First-principles data

HSE06 on r2SCAN geometries run on amorphous InGaZnO4 (a-InGaZnO4), O atom (bonded to 1 In, 1 Ga and 1 Zn; 3.94 Å from the defect) at an O vacancy holding two H (charge 0; as one H on metal and a hydroxyl; the missing O was bonded to 3 In; nearest metals In at 2.0 Å, In at 2.1 Å, In at 2.3 Å, Zn at 3.0 Å and Zn at 3.2 Å) (remark: such values missed their lab check; a learned potential made the glass; it may ionize in a larger cell; includes a lasting rearrangement of the glass) finished: ¹⁷O QCC (C_Q) = 4.06 MHz
LAK on r2SCAN geometries run on In-Ga-Zn oxide (amorphous, 2:1:1 metal atomic ratio), O atom (bonded to 2 In and 1 Zn; 2.83 Å from the defect) at an O vacancy holding one H (charge +1; as H on metal; the missing O was bonded to 2 In and 1 Ga; nearest metals In at 2.1 Å, In at 2.4 Å, Zn at 2.6 Å, Ga at 2.7 Å and Zn at 3.1 Å) (remark: such values missed their lab check; a learned potential made the glass; the sign means little, as η is near 1) finished: ¹⁷O QCC (C_Q) = -5.04 MHz
r²SCAN run on indium gallium oxide (amorphous, 3 In per 1 Ga), O atom (bonded to 2 In and 1 Ga; 3.97 Å from the defect) at an O vacancy (charge 0; the missing O was bonded to 3 In; nearest metals In at 1.7 Å, In at 2.0 Å, In at 2.1 Å, In at 3.7 Å and In at 3.7 Å) (remark: such values missed their lab check; a learned potential made the glass; the structure isn't a minimum in HSE06; it may ionize in a larger cell) finished: ¹⁷O QCC (C_Q) = 5.90 MHz, asymmetry parameter η of the electric field gradient tensor = 0.16
r²SCAN run on In-Ga-Zn oxide (amorphous, 2:1:3 metal atomic ratio), O atom (bonded to 1 Ga and 2 Zn at 1.77 to 1.97 Å), defect-free, melt-quenched sample 2 (remark: such values missed their lab check; a learned potential made the glass) finished: ¹⁷O QCC (C_Q) = 4.68 MHz, asymmetry parameter η of the electric field gradient tensor = 0.58
LAK on r2SCAN geometries run on amorphous In-Ga-Zn oxide (In:Ga:Zn = 1:4:1), O atom (bonded to 2 In and 2 Ga; 3.22 Å from the defect) at interstitial H (charge -1; as H on metal; nearest metals In at 1.9 Å, In at 2.0 Å, Zn at 2.8 Å, In at 2.9 Å and Ga at 3.2 Å) (remark: such values missed their lab check; a learned potential made the glass; usually not the lowest form at this charge) finished: ¹⁷O QCC (C_Q) = 2.09 MHz
HSE06 on r2SCAN geometries run on amorphous In-Zn oxide (In:Zn = 1:1), O atom (bonded to 2 In and 2 Zn; 2.94 Å from the defect) at interstitial H (charge -1; as a hydroxyl; nearest metals Zn at 2.4 Å, Zn at 2.4 Å, Zn at 2.5 Å, In at 2.7 Å and In at 3.0 Å) (remark: such values missed their lab check; a learned potential made the glass; it may ionize in a larger cell; metals trap two of the electrons, and in HSE06 such forms are almost never as stable as charge +1) finished: ¹⁷O QCC (C_Q) = 3.68 MHz
r2SCAN with semicore states run on amorphous Ga2O3, O atom (bonded to 3 Ga at 1.83 to 1.88 Å), defect-free, quenched sample 4 (remark: such values missed their lab check; a learned potential made the glass) finished: ¹⁷O QCC (C_Q) = 6.28 MHz
HSE06 on r2SCAN geometries run on In-Ga-Zn oxide (amorphous, 4:2:3 metal atomic ratio), O atom (bonded to 4 In; 2.54 Å from the defect) at interstitial H (charge -1; as H on metal; nearest metals Zn at 1.7 Å, In at 2.0 Å, Ga at 2.5 Å, Zn at 3.0 Å and In at 3.1 Å) (remark: such values missed their lab check; a learned potential made the glass; usually not the lowest form at this charge; includes a lasting rearrangement of the glass) finished: ¹⁷O QCC (C_Q) = 2.08 MHz
HSE06 on r2SCAN geometries run on amorphous In-Ga-Zn oxide (In:Ga:Zn = 1:3:2), O atom (bonded to 1 Ga and 2 Zn; 3.82 Å from the defect) at an O vacancy holding two H (charge +2; as one H on metal and a hydroxyl; the missing O was bonded to 1 In, 1 Ga and 2 Zn; nearest metals Ga at 1.7 Å, Zn at 2.1 Å, Zn at 2.3 Å, In at 2.8 Å and Ga at 3.5 Å) (remark: such values missed their lab check; a learned potential made the glass) finished: ¹⁷O QCC (C_Q) = 5.31 MHz
HSE06 on r2SCAN geometries run on amorphous In-Ga oxide (In:Ga = 1:5), O atom (bonded to 1 In and 2 Ga; 2.14 Å from the defect) at an O vacancy (charge +2; the missing O was bonded to 3 Ga; nearest metals Ga at 2.0 Å, Ga at 2.1 Å, Ga at 2.5 Å, In at 3.0 Å and Ga at 3.3 Å) (remark: such values missed their lab check; a learned potential made the glass) finished: ¹⁷O QCC (C_Q) = 6.02 MHz
LAK on r2SCAN geometries run on indium gallium oxide (amorphous, 1 In per 1 Ga), O atom (bonded to 2 In and 1 Ga; 2.77 Å from the defect) at interstitial H (charge -1; as a hydroxyl; nearest metals In at 2.6 Å, In at 2.7 Å, Ga at 2.8 Å, In at 2.8 Å and In at 3.0 Å) (remark: such values missed their lab check; a learned potential made the glass; the structure isn't a minimum in HSE06; metals trap two of the electrons, and in HSE06 such forms are almost never as stable as charge +1; includes a lasting rearrangement of the glass) finished: ¹⁷O QCC (C_Q) = 4.86 MHz
r2SCAN with semicore states run on In-Ga-Zn oxide (amorphous, 2:2:1 metal atomic ratio), O atom (bonded to 4 In at 2.07 to 2.32 Å), defect-free, melt-quenched sample 4 (remark: such values missed their lab check; a learned potential made the glass) finished: ¹⁷O QCC (C_Q) = 3.14 MHz
r²SCAN run on indium zinc oxide (amorphous, 1 In per 3 Zn), O atom (bonded to 2 In and 2 Zn; 3.78 Å from the defect) at an O vacancy (charge 0; the missing O was bonded to 1 In and 3 Zn; nearest metals In at 1.7 Å, Zn at 1.8 Å, Zn at 1.9 Å, Zn at 2.3 Å and Zn at 3.4 Å) (remark: such values missed their lab check; a learned potential made the glass) finished: ¹⁷O QCC (C_Q) = -1.75 MHz, asymmetry parameter η of the electric field gradient tensor = 0.69
LAK on r2SCAN geometries run on amorphous Ga-Zn oxide (Ga:Zn = 5:1), O atom (bonded to 3 Ga and 1 Zn at 1.84 to 2.29 Å), defect-free, quenched sample 2 (remark: such values missed their lab check; a learned potential made the glass; the sign means little, as η is near 1) finished: ¹⁷O QCC (C_Q) = 3.44 MHz
LAK on r2SCAN geometries run on indium zinc oxide (amorphous, 5 In per 1 Zn), O atom (bonded to 4 In; 3.35 Å from the defect) (the higher in coupling of 2 such) at an O vacancy holding one H (charge -1; as H on metal; the missing O was bonded to 3 In; nearest metals In at 1.9 Å, In at 2.0 Å, In at 2.4 Å, In at 2.7 Å and Zn at 4.0 Å) (remark: such values missed their lab check; a learned potential made the glass; the structure isn't a minimum in HSE06; it may ionize in a larger cell; metals trap two of the electrons, and in HSE06 such forms are almost never as stable as charge +1) finished: ¹⁷O QCC (C_Q) = 2.69 MHz
LAK on r2SCAN geometries run on In-Ga-Zn oxide (amorphous, 1:3:6 metal atomic ratio), O atom (bonded to 1 Ga and 3 Zn at 1.86 to 2.14 Å), defect-free, melt-quenched sample 1 (remark: such values missed their lab check; a learned potential made the glass) finished: ¹⁷O QCC (C_Q) = 2.33 MHz
r2SCAN with semicore states run on In-Ga-Zn oxide (amorphous, 10:1:1 metal atomic ratio), O atom (bonded to 4 In at 2.07 to 2.33 Å) (the higher in coupling of 2 such), defect-free, melt-quenched sample 3 (remark: such values missed their lab check; a learned potential made the glass) finished: ¹⁷O QCC (C_Q) = -2.58 MHz
HSE06 on r2SCAN geometries run on amorphous Ga-Zn oxide (Ga:Zn = 1:2), O atom (bonded to 4 Zn; 3.57 Å from the defect) at interstitial H (charge -1; as a hydroxyl; nearest metals Zn at 2.4 Å, Ga at 2.5 Å, Zn at 2.5 Å, Zn at 2.5 Å and Ga at 3.0 Å) (remark: such values missed their lab check; a learned potential made the glass; metals trap two of the electrons, and in HSE06 such forms are almost never as stable as charge +1) finished: ¹⁷O QCC (C_Q) = 5.02 MHz
HSE06 on r2SCAN geometries run on In-Ga-Zn oxide (amorphous, 3:2:1 metal atomic ratio), O atom (bonded to 3 In and 1 Zn at 1.93 to 2.27 Å), defect-free, melt-quenched sample 1 (remark: such values missed their lab check; a learned potential made the glass) finished: ¹⁷O QCC (C_Q) = 1.84 MHz
r²SCAN run on In-Ga-Zn oxide (amorphous, 1:1:4 metal atomic ratio), O atom (neighbours Zn at 1.88 Å (which has 4 O), Zn at 1.92 Å (4 O), In at 2.27 Å (6 O), Zn at 2.47 Å (4 O); 2.57 Å from the defect) at an O vacancy holding one H (charge -1; as H on metal; the missing O was bonded to 4 Zn; nearest metals Zn at 1.1 Å, Zn at 1.6 Å, Zn at 2.2 Å, Zn at 3.2 Å and Zn at 3.3 Å) (remark: such values missed their lab check; a learned potential made the glass; metals trap two of the electrons, and in HSE06 such forms are almost never as stable as charge +1; includes a lasting rearrangement of the glass) finished: ¹⁷O QCC (C_Q) = -1.09 MHz, asymmetry parameter η of the electric field gradient tensor = 0.34
r²SCAN run on In-Ga-Zn oxide (amorphous, 2:1:2 metal atomic ratio), O atom (bonded to 2 Ga and 1 Zn; 3.21 Å from the defect) at an O vacancy (charge 0; the missing O was bonded to 1 In, 1 Ga and 2 Zn; nearest metals Zn at 1.6 Å, Ga at 1.8 Å, Zn at 1.8 Å, In at 2.9 Å and Zn at 3.4 Å) (remark: such values missed their lab check; a learned potential made the glass) finished: ¹⁷O QCC (C_Q) = 5.64 MHz, asymmetry parameter η of the electric field gradient tensor = 0.35
LAK on r2SCAN geometries run on In-Ga-Zn oxide (amorphous, 5:1:3 metal atomic ratio), O atom (bonded to 2 In and 2 Zn; 3.48 Å from the defect) at an O vacancy holding one H (charge +1; as H on metal; the missing O was bonded to 3 In and 1 Zn; nearest metals In at 2.0 Å, In at 2.2 Å, Zn at 2.2 Å, In at 2.7 Å and In at 3.5 Å) (remark: such values missed their lab check; a learned potential made the glass; the sign means little, as η is near 1) finished: ¹⁷O QCC (C_Q) = -3.06 MHz
LAK on r2SCAN geometries run on amorphous In-Zn oxide (In:Zn = 2:1), O atom (neighbours Zn at 1.98 Å (which has 3 O), Zn at 2.09 Å (5 O), In at 2.20 Å (6 O), In at 2.23 Å (5 O); 2.45 Å from the defect) at an O vacancy (charge 0; the missing O was bonded to 3 In and 1 Zn; nearest metals In at 1.7 Å, Zn at 1.8 Å, In at 2.2 Å, In at 3.0 Å and In at 3.3 Å) (remark: such values missed their lab check; a learned potential made the glass; it may ionize in a larger cell; the sign means little, as η is near 1) finished: ¹⁷O QCC (C_Q) = 3.31 MHz, asymmetry parameter η of the electric field gradient tensor = 0.95
r2SCAN with semicore states run on In-Ga-Zn oxide (amorphous, 4:1:1 metal atomic ratio), O atom (bonded to 3 In and 1 Zn at 1.96 to 2.22 Å), defect-free, melt-quenched sample 2 (remark: such values missed their lab check; a learned potential made the glass) finished: ¹⁷O QCC (C_Q) = 1.79 MHz